DFT results

amorphous Si17Te70Se13 was studied in r2SCAN+rVV10 (remark: a learned potential made the glass), where its harmonic specific heat at 500 K equals 0.234 J g⁻¹ K⁻¹ and its harmonic specific heat at 600 K equals 0.235 J g⁻¹ K⁻¹.
amorphous 53.8In2O3·46.2SnO2 was studied in r2SCAN+rVV10 (remark: a learned potential made the glass), where its harmonic specific heat at 100 K equals 0.162 J g⁻¹ K⁻¹, its harmonic specific heat at 150 K equals 0.235 J g⁻¹ K⁻¹, its harmonic specific heat at 200 K equals 0.292 J g⁻¹ K⁻¹, its harmonic specific heat at 250 K equals 0.333 J g⁻¹ K⁻¹, its harmonic specific heat at room temperature equals 0.363 J g⁻¹ K⁻¹ and its harmonic specific heat at 400 K equals 0.400 J g⁻¹ K⁻¹.
amorphous Zr58Pb37Ba5 oxide was studied in r2SCAN+rVV10 (remark: a learned potential made the glass), where its harmonic specific heat at 500 K equals 0.365 J g⁻¹ K⁻¹ and its harmonic specific heat at 600 K equals 0.375 J g⁻¹ K⁻¹.
Within r2SCAN+rVV10, amorphous Hf37Ta31Al25Zr7 oxide (remark: a learned potential made the glass) is found to have a harmonic specific heat at 500 K of 0.394 J g⁻¹ K⁻¹ and a harmonic specific heat at 600 K of 0.409 J g⁻¹ K⁻¹.
Within r2SCAN+rVV10, amorphous 37In2O3·34.2SnO2·28.8ZnO (remark: a learned potential made the glass) is found to have a harmonic specific heat at 500 K of 0.440 J g⁻¹ K⁻¹ and a harmonic specific heat at 600 K of 0.452 J g⁻¹ K⁻¹.
amorphous 66.3SiO2-20.5Al2O3-13.3MgO (mol%) was studied in r2SCAN+rVV10 (remark: a learned potential made the glass), where its harmonic specific heat at 500 K equals 0.995 J g⁻¹ K⁻¹ and its harmonic specific heat at 600 K equals 1.05 J g⁻¹ K⁻¹.
Within r2SCAN+rVV10, amorphous 73.1ZnO-19.8In2O3-7.2WO3 (mol%) (remark: a learned potential made the glass) is found to have a harmonic specific heat at 500 K of 0.476 J g⁻¹ K⁻¹ and a harmonic specific heat at 600 K of 0.488 J g⁻¹ K⁻¹.
amorphous 63.9In2O3·36.1ZnO was studied in r2SCAN+rVV10 (remark: a learned potential made the glass), where its harmonic specific heat at 100 K equals 0.176 J g⁻¹ K⁻¹, its harmonic specific heat at 150 K equals 0.252 J g⁻¹ K⁻¹, its harmonic specific heat at 200 K equals 0.309 J g⁻¹ K⁻¹, its harmonic specific heat at 250 K equals 0.350 J g⁻¹ K⁻¹, its harmonic specific heat at room temperature equals 0.379 J g⁻¹ K⁻¹ and its harmonic specific heat at 400 K equals 0.414 J g⁻¹ K⁻¹.
Within r2SCAN+rVV10, amorphous 66ZnO-26SiO2-8WO3 (mol%) (remark: a learned potential made the glass) is found to have a harmonic specific heat at 100 K of 0.230 J g⁻¹ K⁻¹, a harmonic specific heat at 150 K of 0.325 J g⁻¹ K⁻¹, a harmonic specific heat at 200 K of 0.398 J g⁻¹ K⁻¹, a harmonic specific heat at 250 K of 0.454 J g⁻¹ K⁻¹, a harmonic specific heat at room temperature of 0.497 J g⁻¹ K⁻¹ and a harmonic specific heat at 400 K of 0.557 J g⁻¹ K⁻¹.
Within r2SCAN+rVV10, amorphous 83.7ZrO2-16.3Ta2O5 (mol%) (remark: a learned potential made the glass) is found to have a harmonic specific heat at 100 K of 0.154 J g⁻¹ K⁻¹, a harmonic specific heat at 150 K of 0.239 J g⁻¹ K⁻¹, a harmonic specific heat at 200 K of 0.306 J g⁻¹ K⁻¹, a harmonic specific heat at 250 K of 0.355 J g⁻¹ K⁻¹, a harmonic specific heat at room temperature of 0.391 J g⁻¹ K⁻¹ and a harmonic specific heat at 400 K of 0.436 J g⁻¹ K⁻¹.
Within r2SCAN+rVV10, amorphous 73La2O3-18Y2O3-9Al2O3 (mol%) (remark: a learned potential made the glass) is found to have a harmonic specific heat at 500 K of 0.404 J g⁻¹ K⁻¹ and a harmonic specific heat at 600 K of 0.413 J g⁻¹ K⁻¹.
Within r2SCAN+rVV10, amorphous Ti85Hf15 oxide (remark: a learned potential made the glass) is found to have a harmonic specific heat at 500 K of 0.660 J g⁻¹ K⁻¹ and a harmonic specific heat at 600 K of 0.685 J g⁻¹ K⁻¹.
Within r2SCAN+rVV10, a-Si0.53Ca0.47O0.813N0.478 (remark: a learned potential made the glass) is found to have a harmonic specific heat at 100 K of 0.267 J g⁻¹ K⁻¹, a harmonic specific heat at 150 K of 0.419 J g⁻¹ K⁻¹, a harmonic specific heat at 200 K of 0.540 J g⁻¹ K⁻¹, a harmonic specific heat at 250 K of 0.636 J g⁻¹ K⁻¹, a harmonic specific heat at room temperature of 0.713 J g⁻¹ K⁻¹ and a harmonic specific heat at 400 K of 0.822 J g⁻¹ K⁻¹.
Within r2SCAN+rVV10, a-Ge25Sb18S57 (remark: a learned potential made the glass) is found to have a harmonic specific heat at 500 K of 0.412 J g⁻¹ K⁻¹ and a harmonic specific heat at 600 K of 0.417 J g⁻¹ K⁻¹.
Within r2SCAN+rVV10, amorphous Hf81Al19 oxide (remark: a learned potential made the glass) is found to have a harmonic specific heat at 100 K of 0.119 J g⁻¹ K⁻¹, a harmonic specific heat at 150 K of 0.180 J g⁻¹ K⁻¹, a harmonic specific heat at 200 K of 0.230 J g⁻¹ K⁻¹, a harmonic specific heat at 250 K of 0.268 J g⁻¹ K⁻¹, a harmonic specific heat at room temperature of 0.296 J g⁻¹ K⁻¹ and a harmonic specific heat at 400 K of 0.333 J g⁻¹ K⁻¹.
a-Si45C16N39 (ρ = 2.666 g/cm³) was studied in r2SCAN+rVV10 (remark: a learned potential made the glass), where its harmonic specific heat at 100 K equals 0.166 J g⁻¹ K⁻¹, its harmonic specific heat at 150 K equals 0.330 J g⁻¹ K⁻¹, its harmonic specific heat at 200 K equals 0.485 J g⁻¹ K⁻¹, its harmonic specific heat at 250 K equals 0.619 J g⁻¹ K⁻¹, its harmonic specific heat at room temperature equals 0.729 J g⁻¹ K⁻¹ and its harmonic specific heat at 400 K equals 0.888 J g⁻¹ K⁻¹.